{"formula": "europium cadmium phosphide EuCd2P2", "sg": "P-3m1", "xc": "SevenNet-0 (machine-learned potential)", "average volume per atom [Å^3/atom]": 23.6}
{"formula": "vanadium diselenide", "sg": "P-3m1", "case": "spins alternating (10-10) planes", "xc": "vdW-DF-C09", "remark": "doubtful: it includes the strain energy of another functional's geometry", "energy relative to the solution obtained from ferromagnetic initial spins [meV per V atom]": 9.25}